Simulation summary

gas-phase ion-pair formation e⁻ + ZnEt(NHMe) → ZnEt⁻ + NHMe⁺ (rearranged) + e⁻; CCSD(T)//ωB97X-D3(BJ) (remark: not checked against measurements); 0 K thermochemical threshold energy: 8.49 eV
bare TiN(100) versus amorphous Si3N4 with 4.3 NH2 and 4.3 NH per nm², initial uptake of bis(cyclopentadienyl)ruthenium after the inhibitor ethanol (100 Pa; a full layer wherever it stays), precursor at 10 Pa; transition-state theory on optB88-vdW//r2SCAN+rVV10 (no better than guessing on published processes) (remark: r2SCAN+rVV10 missed its lab check on sticking probabilities; first steps on ideal surfaces, not a film's selectivity; one patch of a glass that a learned potential made; the slab has a lower form; this approach missed its lab check on selectivity; uptake on Si3N4 is rough; uptake on TiN(100) may be too low); log₁₀ of the uptake selectivity ratio, TiN(100) over Si3N4, at 150 °C: -14.4; log₁₀ of the uptake selectivity ratio, TiN(100) over Si3N4, at 250 °C: -11.5; log₁₀ of the uptake selectivity ratio, TiN(100) over Si3N4, at 350 °C: -9.5
D023 Al3Zr(114) / 2.6 O atoms per nm² / D023 Al3Zr(114) junction, listed from the bottom up, close-packed rows parallel, the two leads aligned; r²SCAN (remark: an idealized interface); average Bader charge per O atom in the interlayer: -1.81 e; shortest O-Al contact: 1.78 angstrom; shortest O-Zr contact: 2.16 angstrom
polar orthorhombic (Pca21) HfO2 with Y on 6.25% of the cation sites and Nb on 6.25% of the cation sites, stress-free, one quasi-random Hf28Y2Nb2O64 cell, single domain, axis 1 the long one and 3 along the polarization as counted from fluorite; DFT-LDA (remark: not checked against measurements); elastic stiffness coefficient c11 (Voigt notation): 415 GPa; elastic stiffness coefficient c22 (Voigt notation): 408 GPa; elastic stiffness coefficient c33 (Voigt notation): 390 GPa; elastic stiffness coefficient c23 (Voigt notation): 138 GPa; elastic stiffness coefficient c13 (Voigt notation): 132 GPa; elastic stiffness coefficient c12 (Voigt notation): 168 GPa
Ir35Si65 in the amorphous state, melt-quenched; GGA-PBEsol (remark: a learned potential made the glass); DOS(EF): 0.25 states/(eV atom)
GeHF2-GeH3 + CH3COOOH reaction (aqueous Ge-Ge oxidation, cluster model of Ge), 3 further explicit waters, etchant at 1 mol/L, multistep oxidation; ωB97M-V/SMD//B3LYP-D4 (remark: this method missed its lab check); electronic complexation energy (reactant complex minus separated reactants): -33.4 kJ/mol; electronic energy of TS1 (Ge–O bond formation and H transfer) relative to the separated reactants: -12.5 kJ/mol; electronic energy of INT (adduct) relative to infinitely separated reactants: -13.4 kJ/mol; electronic energy of the second transition state relative to the separated reactants (2 Ge-O bonds form, Ge-Ge breaks and O-O breaks): 56.0 kJ/mol; electronic energy of the post-reaction complex with respect to the separated reactants: -425.3 kJ/mol
amorphous Si3N4 with surface densities of 4.3 NH2 and 4.3 NH per nm², pentakis(dimethylamido)tantalum adsorbed, 1.16 nm² cell, gas at 10 Pa; transition-state theory on optB88-vdW//r2SCAN+rVV10 (remark: not checked against measurements; one patch of a glass that a learned potential made; the slab has a lower form); log10 θ_mol,eq (fractional, non-reactive) at 250 °C: -3.7
the reaction HCO* → CH* + O* on Al/Ni-terminated NiAl(110); rev-vdW-DF2 (remark: this method missed its lab check); forward barrier Ea,fwd, referenced to the adsorbed reactant: 0.58 eV
Hf(NMe2)4 adsorbed on a free sheet of graphene, coverage 0.77 per nm², intact; RPBE-D3//r2SCAN+rVV10 (remark: not checked against measurements); ΔE_ads (negative means binding): -0.67 eV
B-Nb2O5, Li interstitial; DD-RSH-CAM; d_min(Li–O), q = +1: 1.95 angstrom; d_min(Li–O), q = 0: 1.96 angstrom
porous OSG (SiCOH) with CH3/Si = 2/3 (Si27C18O45H54 cell), reaction Si-O + H2 → Si-H + H-O of one molecule with one Si-O bond, at the bond with the lowest transition state found; r2SCAN on r2SCAN+rVV10 geometries (remark: barely checked against measurements; the glass is a bond-switching model; probably about 0.2 eV too low, to judge by coupled cluster on molecules); Ea (from the molecule's lowest state next to the bond): 2.44 eV
InGaZnO4 (amorphous), In atom (bonded to 5 O at 2.06 to 2.20 Å), defect-free, quenched sample 5; r2SCAN with semicore states (remark: such values missed their lab check, which had only other elements; a learned potential made the glass; the sign means little, as η is near 1); C_Q(¹¹⁵In): 86 MHz
Ti(CH3)Cp adsorbed on Si-terminated C49-TiSi2(021) (axes a < c < b); rev-vdW-DF2; nearest surface Si distance from adsorbate Ti: 2.55 angstrom; minimum Ti-Ti bond length between adsorbate and surface: 2.84 angstrom; nearest surface Si distance from adsorbate C: 1.94 angstrom; longest Ti–C bond in the adsorbed species: 2.61 angstrom; maximum C–C bond distance in the adsorbate: 1.43 angstrom
bare monoclinic HfO2(-111), surface O atom (bonded to 2 Hf, and to Si of the adsorbate; 0.1 Å above the adsorbate-free surface's top heavy atom) beside reacted SiH3(NiPr2) (split into C6H16NSi (on O) and H (on Hf)), coverage 0.76 per nm²; r2SCAN on r2SCAN+rVV10 geometries (remark: other products may be lower); Bader effective charge of oxygen in the ground state: -1.50 e; Bader atomic charge q(O) in the core-hole final state, hole charge counted: -0.89 e
a single Ru adatom on one layer of pseudomorphic Zn on Cu(111); r2SCAN+rVV10 (remark: not checked against measurements; the adatom is metastable, as it's lower once it enters or rearranges the surface; functionals disagree on its spin; the added element's arrangement is assumed); lowest hopping diffusion barrier: 0.317 eV
B- and P-doped silica glass with B:P:Si = 3:2:14 (simulated as Si28B6P4O75), reaction P=O + NH3 → P(NH2)-OH of one molecule with one P=O bond, at one 1.45 Å bond picked as typical, with the attacked P bonded to O at 1.45, O at 1.57, O at 1.57 and O at 1.60 Å, and the double bond's O to 1 P, with the molecule beside it, before it reacts; r2SCAN+rVV10 (remark: the glass is a bond-switching model; other bonds change too); Bader charge on the attacked P atom: 3.74 e; net Bader charge on the double-bond oxygen: -1.46 e; atoms-in-molecules (AIM) net charge of the molecule's nitrogen: -1.31 e; Bader charge on the transferred H atom: 0.46 e
4H-SiC in P63mc, B on Si's site next to O on C's site, 4H polytype, charge +1, on the Si site with 4 C at 1.88 to 1.89 Å and the C site with 4 Si at 1.88 to 1.90 Å, atom: C with 1 B at 1.63 Å and 3 Si at 1.91 to 1.92 Å, 1.6 Å from the defect; PBEsol ΔSCF on r2SCAN geometries (remark: such values missed their lab check); C 1s binding energy shift with respect to the corresponding site in the pristine bulk: 0.49 eV; C 1s core-level shift with respect to the site-averaged pristine bulk value: 0.47 eV
gaseous GeCl4(NHMe2), name: tetrachloro(dimethylamine)germanium; B2GP-PLYP-D3(BJ)//ωB97X-D3(BJ) (remark: not checked against measurements); vertical ionization energy: 10.47 eV; first adiabatic ionization energy (cation fragmented but still loosely held together): 8.15 eV; vertical electron affinity (VEA): 0.58 eV; electron affinity (adiabatic): 1.84 eV; vertical detachment energy of the anion: 3.01 eV
isolated Cu⁰–Kr⁰ atom pair, lowest electronic state found; scalar-relativistic r2SCAN; HOMO energy at 0.6 Å: -2.34 eV; HOMO energy at 0.7 Å: -2.53 eV; HOMO energy at 0.8 Å: -2.53 eV; HOMO energy at 0.9 Å: -2.78 eV; HOMO energy at 1 Å: -3.07 eV; HOMO energy at 1.1 Å: -3.30 eV
beta-Ga2O3 in C2/m, Mo interstitial; HSE (remark: a lower state may be missing; less sure for a partly filled d or f shell; the host's gap may be too narrow; this method missed its lab check); charge-state transition level (+5/+4) referenced to the VBM: 1.32 eV; charge-state transition level (+5/+4) under the CBM: 2.91 eV; charge-state transition level (+4/+3) referenced to the VBM: 2.82 eV; charge-state transition level (+4/+3) under the CBM: 1.40 eV; charge-state transition level (+3/+2) referenced to the VBM: 3.15 eV; charge-state transition level (+3/+2) under the CBM: 1.07 eV
α-cristobalite SiO2(101) surface with 4.9 single silanol groups per nm², O atom (in Cl3H2HfO3Zr; bonded to H and Hf; accepting an H bond from O) of the adsorbed product of the step Hf-O-H* + ZrCl4 → Hf-O-ZrCl3* + HCl (earlier: HfCl4 binds at O-H and loses Cl as HCl, then H2O replaces the grafted group's Cl with OH, releasing HCl (three times)), coverage 0.61 per nm²; r2SCAN ΔSCF on r2SCAN+rVV10 geometries (remark: its lab check passed, but had no case like this; the product may have lower forms); binding energy Eb of the oxygen 1s level with respect to the vacuum level of the surface without adsorbates (calibrated to one measured line): 538.19 eV; binding energy offset of the oxygen 1s photoemission peak from the substrate's own peak: 0.22 eV; O 1s CLS in the initial-state approximation, relative to the substrate peak: 0.28 eV; core-hole screening contribution to the O 1s BE shift relative to the substrate signal: -0.06 eV
clean W(110), reaction [C4H7O]* + Hf(NMe2)4 → NMe2* + [C4H7O]Hf(NMe2)3* (Hf(NMe2)4 = tetrakis(dimethylamido)hafnium) at a full inhibitor layer of butanal (bound by butanal → C4H7O* + ½ H2; 4.0 per nm²), 1.48 nm² cell, gas at 10 Pa; transition-state theory on optB88-vdW//r2SCAN+rVV10 (remark: not checked against measurements; from a constrained structure, not a true saddle; the final products' energy is unknown; with estimated vibrations); log10 of net reaction events per site per second at 150 °C, disregarding competing reactions: -44.9; log10 of net reaction events per site per second at 250 °C, disregarding competing reactions: -37.6; log10 of net reaction events per site per second at 350 °C, disregarding competing reactions: -32.6
amorphous phase of HfSiO4, reaction Si-O + H2O → Si-OH + H-O of one molecule with one Si-O bond, at one 1.65 Å bond picked for a low transition state, with the attacked Si bonded to 4 O, and the leaving O to 1 Si and 2 Hf at angles of 102° and 127° to the bond; r2SCAN+rVV10 (remark: this method missed its lab check on reaction energies; a learned potential made the glass; other bonds change too; the search is unsure in glasses with a metal; the attacked bond doesn't fully break); energy of reaction from the separated gas molecule and glass, negative when energetically favored: -0.78 eV
gaseous MoCl2I⁻, quintet, anion of: dichloroiodomolybdenum; ωB97X-D3(BJ); zero-point energy: 0.064 eV
gaseous Rh(OMe)3, name: trimethoxorhodium; r2SCAN-D4//ωB97X-D3(BJ) (remark: not checked against measurements); vertical ionization energy: 8.03 eV; adiabatic ionization energy: 7.60 eV; vertical electron affinity (VEA): 0.49 eV; electron affinity (adiabatic): 1.60 eV; vertical detachment energy of the anion: 2.19 eV
a 4-atom Au cluster on Al(111), lowest form found, unreacted with the surface; GGA-PBEsol (remark: the same calculation in r2SCAN+rVV10 missed its lab check; a larger cell may hold a lower, longer shape); average adatom–adatom binding energy per atom of the cluster, isolated-adatom reference (positive = attractive): 0.15 eV; energy cost of splitting off one atom as an isolated adatom: 0.17 eV; energy per atom relative to the bulk metal: -0.19 eV; per-atom atomization energy of the supported cluster, to free atoms and the bare surface: 3.92 eV; fragmentation energy into adsorbed clusters of 2 and 2 atoms: 0.20 eV
adsorbate-free (111) surface of CoSi2 with Si/Co/Si as its top three atomic layers, S atom (bonded to 3 Si of the surface) of adsorbed atomic S, coverage 0.91 per nm²; RPBE ΔSCF on r2SCAN+rVV10 geometries (remark: its lab check passed, but had no case like this; a bond of the surface opens); S 2p3/2 core-electron binding energy (CEBE) from EF on a scale anchored to one measured line: 161.69 eV
clean Ir(111), reaction SiMe3(NMe2) → C5H14NSi* + H* (by C-H scission; SiMe3(NMe2) = (dimethylamino)trimethylsilane), 1.02 nm² cell, gas at 10 Pa; transition-state theory on r2SCAN+rVV10 (remark: this method missed its lab check on sticking probabilities; assumes that the H is carried off); log10 of net reaction events per site per second at 150 °C, disregarding competing reactions: 4.4; log10 of net reaction events per site per second at 250 °C, disregarding competing reactions: 4.3; log10 of net reaction events per site per second at 350 °C, disregarding competing reactions: 4.3; log10 of net reaction events per site per second at 450 °C, disregarding competing reactions: 4.1
the gas-phase dissociative electron attachment e⁻ + Mo(CO)(NH3) → Mo(CO)⁻ + NH3; ωB97M-V//ωB97X-D3(BJ) (remark: not checked against measurements; a ground state's spin is unsure; spin-contaminated); 0 K thermochemical threshold energy: 0.24 eV
rutile TiO2 with 1 In for Ti and 1 P for Ti in 8 formula units, lowest arrangement found, stress-free, space group Cm; r2SCAN+rVV10 (remark: not checked against measurements); maximum displacement of oxygen atoms from their ideal sites: 0.39 angstrom
Ge(110):H (1 H per top Ge), etch step (*Ge)(*GeH)2GeH + H2O(g) → (*GeH)2GeH(OH) + *GeH (H2O breaking the Ge-Ge back bond), 1.36 nm² cell; HSE06-D3(BJ)//r2SCAN+rVV10 (remark: its k-points omit Γ, so the gap may be too wide); calculated HOMO–LUMO gap of the thin slab before the step, including surface states: 2.47 eV; E_HOMO − E_vac of the slab before reaction: -5.14 eV; pre-reaction lowest unoccupied energy level of the slab with respect to vacuum: -2.67 eV; calculated thin-slab band gap including surface states with the products adsorbed: 2.48 eV
freestanding Hf0.5Zr0.5O2 membrane with (112) faces and 8 cation layers, derived from the tetragonal P42/nmc polymorph, indexed on a 3.6 × 3.6 × 5.2 Å cell, Hf and Zr in alternate planes, with 1 H2O taken up on each face per 37 Å² cell; r2SCAN+rVV10 (remark: not checked against measurements; it may have no barrier to the lower form; sensitive to the arrangement of H; only metastable; the k-mesh can miss a band edge); higher of the two faces' vacuum levels minus the valence band edge energy: 7.57 eV; IP (surface with the lower vacuum level): 7.35 eV; depth of the conduction band minimum below the higher of the two surface vacuum levels: 3.15 eV; electron affinity relative to the lower of the film's two vacuum levels: 2.93 eV; calculated Eg (counting any surface states): 4.42 eV